First-principles data

[r²SCAN] hexagonal intermetallic Zr3CuAu2Al3 (No. 189): EFG V_zz (Au) = -20.4 ×10²¹ V/m², asymmetry parameter η of the Au EFG tensor = 0.00, unsigned quadrupole coupling constant (QCC) of Au = 269 MHz, highest NQR transition frequency for Au = 135 MHz
[r2SCAN+rVV10] monoclinic C12H16ClN (No. 4): average Bader charge of C = 0.01 e, average Bader charge of H = 0.10 e
[r²SCAN] Pd5PtZn6 (Immm): EFG V_zz (Pt) = -6.96 ×10²¹ V/m², asymmetry parameter η of the Pt EFG tensor = 0.06
[r2SCAN shifted to the HSE06 gap] orthorhombic europium lutetium oxide EuLu2O4 (No. 62): energy at which direct absorption first reaches 10 per micrometre = 2.41 eV, direct optical absorption coefficient α at λ = 589 nm = 5.1 per μm
[r²SCAN] tetragonal scandium hafnium gold nitride Sc2HfAuN (No. 123): unsigned quadrupole coupling constant (QCC) of Hf = 2601 MHz, highest NQR transition frequency for Hf = 557 MHz, EFG V_zz (Au) = 1.70 ×10²¹ V/m², asymmetry parameter η of the Au EFG tensor = 0.00, unsigned quadrupole coupling constant (QCC) of Au = 22.5 MHz, highest NQR transition frequency for Au = 11.3 MHz
[r2SCAN with spin–orbit coupling] hexagonal Ba2Zn2Sb2O (No. 194), hole transport (remark: The undoped crystal's own electrons and holes change the coefficient by 10 μV/K or more up to 10¹⁹ per cm³ at 900 K, and the second set's often at heavier doping and lower temperature too. Those values hang on the gap, and on giving electrons and holes the same relaxation time. r2SCAN usually makes a gap too narrow. HSE06 gives these bands a gap of 0.85 eV): maximum power factor divided by relaxation time at 300 K with a Seebeck coefficient magnitude of at least 100 μV/K = 1.8 ×10¹⁰ W/(m K² s)
[r²SCAN] tetragonal lanthanum iridium aluminum silicide LaIrAl4Si2 (No. 123), 193Ir Mössbauer spectroscopy: quadrupole splitting ΔE_Q of Ir = 1.54 mm/s, EFG V_zz (Ir) = 9.96 ×10²¹ V/m², asymmetry parameter η of the Ir EFG tensor = 0.00
[HSE06 with spin–orbit coupling] Ba2AlTe4 (P21/m), electrons: Seebeck coefficient α for a doping density of 1e+18/cm³ at 600 K = 0 μV/K, Seebeck coefficient α for a doping density of 1e+19/cm³ at 600 K = 0 μV/K